Computed values

GGA-PBEsol predicts that the (1 1 0) face of 3C-SiC [F-43m, #216] (13.9 Å film, hydrogen-capped) has a surface formation energy with respect to the bulk and H2 molecules of -0.031 J m⁻².

GGA-PBE gives the (0 0 1) face of ZnSnO3 (zinc tin oxide) [C2/m, #12] (7.6 Å film) a surface energy σ of 0.77 J m⁻².

MACE-MPA-0 (machine-learned potential) predicts that a neutral N vacancy (next to 4 Sc and 2 Y) in Sc4YN5 [C2/m] (50-atom cell, from the pure elements) has a defect formation enthalpy ΔHf of 2.79 eV.

LDA predicts that Bi substituting for Ti in a sheet of ZrTiP2Cl2 (1 in 6) (remark: doubtful: it includes the strain energy of another functional's geometry) has an energy of substitution of 3.14 eV.

LDA predicts that the (11-20) face of LiGaSe2 (lithium gallium selenide) [R3m, #160] (10.1 Å film) has a computed lowest direct band-gap energy E_dir of 0.861 eV. As measured, bulk LiGaSe2 (Pna21) has a band gap of 3.65 eV (single crystal, 298 K).

PBE+D3(BJ) predicts that AuLiTe4 (gold lithium telluride) [P2/c, #13] has a computed VBM–CBM gap of 0.00 eV.

WC predicts that a film, in (110) orientation, of TiO2 (titanium oxide) (about 13 Å thick) has an ionization potential of 7.39 eV.

GGA-PBE predicts that a neutral Va_Si center in SiGe7 [P-42m, #111] (under -1.5% of biaxial strain in the (001) plane, 32-atom cell) has an average outward displacement of the defect's nearest neighbors of -0.335 Å and a maximum host-atom displacement Δr_max of 0.413 Å.